Q: What does r²SCAN+rVV10 with HSE06 band edges give for tungsten mononitride (10-10) [P-6m2] on top of zirconia(001) [P42/nmc], fit 2 (remark: this method failed a lab check: a barrier's change between two metals on one substrate)?
A: The electron injection barrier is 1.95 eV and the hole injection barrier is 3.74 eV.

Task: estimate the r²SCAN+rVV10 with HSE06 band edges result for a zinc gallate (100) [Fd-3m]/magnesium oxide (100) [Fm-3m] heterostructure.
Answer: band offset VBM(ZnGa2O4) − VBM(MgO) -1.95 eV and band offset CBM(ZnGa2O4) − CBM(MgO) -4.23 eV